First-principles data

When the reaction CH3OH* → CH3O* + H* on Rh(211) precovered with 2.8 CH2CHCH2 per nm² (1.07 nm² cell) is calculated with harmonic transition-state theory on RPBE//rev-vdW-DF2 (remark: any barrier to entering the layer is left out), the log10 of the reactive sticking coefficient at 300 °C, neglecting site blocking by the layer is -12.3. We ran harmonic transition-state theory on r²SCAN+rVV10//rev-vdW-DF2 on the reaction Ru(cymene)(chd)* → Ru(cyclo[C(CH(CH2)(CH3))CHCHC(CH3)CHCH])(chd)* + H* on Ru(10-15) precovered with 5.9 O per nm² (1.69 nm² cell, chd: 1,3-cyclohexadiene, cymene: p-cymene) (remark: the same calculation in rev-vdW-DF2 missed its lab check on clean surfaces' barriers; the layer rearranges into a higher form than its reference, and a lower one may exist; the search may have missed a lower arrangement of the layer; may be too fast, as any rise to the separated fragments isn't counted) and found that its log10 of the reactive sticking coefficient at 300 °C, neglecting site blocking by the layer is 0.0. When the reaction RhF6* → RhF5* + F* on Si-terminated MnP-type RhSi(011) (axes b < a < c) precovered with 12.6 H per nm² (1.58 nm² cell) is calculated with harmonic transition-state theory on rev-vdW-DF2 (remark: this method missed its lab check on clean surfaces' barriers; any barrier to entering the layer is left out; may be too fast, as any rise to the separated fragments isn't counted), the log10 of the reactive sticking coefficient at 300 °C, neglecting site blocking by the layer is 0.0. When the reaction SiHCl3* → SiHCl2* + Cl* on Ni/Si-terminated NiSi(111) precovered with 1.7 CH2CHCH2 per nm² (1.16 nm² cell) is calculated with harmonic transition-state theory on r²SCAN+rVV10//rev-vdW-DF2 (remark: the same calculation in rev-vdW-DF2 missed its lab check on clean surfaces' barriers; any barrier to entering the layer is left out; the saddle is mainly another motion than the bond's breaking), the log10 of the reactive sticking coefficient at 300 °C, neglecting site blocking by the layer is -1.8. We ran harmonic transition-state theory on rev-vdW-DF2 on the reaction AlH3(N(CH3)3)* → AlH2(N(CH3)3)* + H* on Al-terminated Al3Ta(110) precovered with 3.6 N(CH3)2 per nm² (1.4 nm² cell) (remark: this method missed its lab check on clean surfaces' barriers; the layer rearranges into a higher form than its reference, and a lower one may exist; any barrier to entering the layer is left out; only an estimate, as no saddle converged; may be too fast, as any rise to the separated fragments isn't counted) and found that its log10 of the reactive sticking coefficient at 300 °C, neglecting site blocking by the layer is -1.4. We ran harmonic transition-state theory on RPBE//rev-vdW-DF2 on the elementary step CH3CH2I* → CH2CH2I* + H* on PF3-covered Ir(111) with 2.9 preadsorbed PF3 per nm² (1.03 nm² cell) (remark: any barrier to entering the layer is left out) and found that its log10 of the reactive sticking coefficient at 300 °C, neglecting site blocking by the layer is -16.4. We ran harmonic transition-state theory on rev-vdW-DF2 on *MoI4 → *MoI3 + *I on Mo(110) predosed with hydrogen to 10.7 atoms nm⁻² (1.12 nm² cell) (remark: this method missed its lab check on clean surfaces' barriers; the barrier may be too high, as the path starts above the reactants' lowest state; any barrier to entering the layer is left out; may be too fast, as any rise to the separated fragments isn't counted) and found that its log10 of the reactive sticking coefficient at 300 °C, neglecting site blocking by the layer is 0.0. We ran harmonic transition-state theory on optB88-vdW//rev-vdW-DF2 on the reaction AlH3(N(CH3)3)* → AlH3* + N(CH3)3* on Al-terminated Al3Ti(110) precovered with 10.0 Cl per nm² (1.4 nm² cell) (remark: the same calculation in rev-vdW-DF2 missed its lab check on clean surfaces' barriers; the layer has a lower arrangement that the search missed; the barrier may be too high, as the path starts above the reactants' lowest state; the saddle has no imaginary mode on a rigid slab; the surface itself rearranges; the layer rearranges into a higher form than its reference, and a lower one may exist; may include a further rebuilding of the surface; may be too fast, as any rise to the separated fragments isn't counted) and found that its log10 of the reactive sticking coefficient at 300 °C, neglecting site blocking by the layer is -10.0. When the reaction SiH3N(CH3)2* → SiH2N(CH3)2* + H* on Si-terminated PtSi(011) (axes b < a < c) precovered with 3.8 CH2CHCH2 per nm² (1.58 nm² cell) is calculated with harmonic transition-state theory on rev-vdW-DF2 (remark: this method missed its lab check on clean surfaces' barriers; any barrier to entering the layer is left out; may be too fast, as any rise to the separated fragments isn't counted), the log10 of the reactive sticking coefficient at 300 °C, neglecting site blocking by the layer is -6.6. We ran harmonic transition-state theory on rev-vdW-DF2 on SiCl4* → SiCl3* + Cl* on a CoSi(100) slab (Co/Si-terminated) with a preadsorbed EtCp coverage of 1.9 nm⁻² (1.56 nm² cell) (remark: this method missed its lab check on clean surfaces' barriers; any barrier to entering the layer is left out; DFT didn't follow the whole path; may be too fast, as any rise to the separated fragments isn't counted) and found that its log10 of the reactive sticking coefficient at 300 °C, neglecting site blocking by the layer is -2.3. We ran harmonic transition-state theory on RPBE//rev-vdW-DF2 on the reaction Si3H8* → SiH3SiH2SiH2* + H* on Si-terminated tetragonal MoSi2(112) precovered with 9.7 CO per nm² (1.24 nm² cell) (remark: the layer has a lower arrangement that the search missed; the surface itself rearranges; counts from the reactant's rearranged layer; the top may be too high, as its layer is in a higher form than the reactant's; may include a further rebuilding of the surface; any barrier to entering the layer is left out) and found that its log10 of the reactive sticking coefficient at 300 °C, neglecting site blocking by the layer is -27.3. We ran harmonic transition-state theory on RPBE//rev-vdW-DF2 on AlCl3(ad) → AlCl2(ad) + Cl(ad) on Al/Ir-terminated IrAl(110) precovered with 15.6 × 10¹⁴ Ir atoms/cm² (1.02 nm² cell) (remark: may be too fast, as any rise to the separated fragments isn't counted) and found that its log10 of the reaction probability per gas-surface collision at 300 °C is 0.0. When the reaction Ti(CH3)Cl3* → Ti(CH2)Cl3* + H* on Al-terminated γ-TiAl(110) precovered with 3.7 CH3CH(CH2)CH3 per nm² (1.37 nm² cell) is calculated with harmonic transition-state theory on optB88-vdW//rev-vdW-DF2 (remark: the same calculation in rev-vdW-DF2 missed its lab check on clean surfaces' barriers; the barrier may be too high, as the path starts above the reactants' lowest state; the surface itself rearranges; the layer rearranges into a higher form than its reference, and a lower one may exist; may include a further rebuilding of the surface; any barrier to entering the layer is left out; may be too fast, as any rise to the separated fragments isn't counted), the log10 of the reactive sticking coefficient at 300 °C, neglecting site blocking by the layer is -5.6. We ran harmonic transition-state theory on r²SCAN+rVV10//rev-vdW-DF2 on the elementary step Cu(dmap)2* → Cu(CH3N(CH3)CH2CH(CH2)O)(dmap)* + H* over Al-terminated θ-phase CuAl2(001) carrying 2.7 CH3CH(CH2)CH3 nm⁻² (1.83 nm² cell, dmap: 1-dimethylamino-2-propoxide) (remark: the same calculation in rev-vdW-DF2 missed its lab check on clean surfaces' barriers; the surface itself rearranges; the layer rearranges into a higher form than its reference, and a lower one may exist; the search may have missed a lower arrangement of the layer; any barrier to entering the layer is left out; may be too fast, as any rise to the separated fragments isn't counted) and found that its log10 of the reactive sticking coefficient at 300 °C, neglecting site blocking by the layer is 0.0. We ran harmonic transition-state theory on RPBE//rev-vdW-DF2 on the reaction SiH2I2* → SiH2I* + I* on Si-terminated IrSi(011) (axes b < a < c) precovered with 4.4 PF3 per nm² (1.57 nm² cell) and found that its log10 of the reactive sticking coefficient at 300 °C, neglecting site blocking by the layer is -30.3. We ran harmonic transition-state theory on RPBE//rev-vdW-DF2 on the reaction Si3H8* → SiH3SiH2* + SiH3* on Si-terminated tetragonal WSi2(112) precovered with 14.5 F per nm² (1.24 nm² cell) (remark: the layer has a lower arrangement that the search missed; the surface itself rearranges; counts from the reactant's rearranged layer; may include a further rebuilding of the surface; a lower path may have been missed; only an estimate, as no saddle converged) and found that its log10 of the reactive sticking coefficient at 300 °C, neglecting site blocking by the layer is -42.0.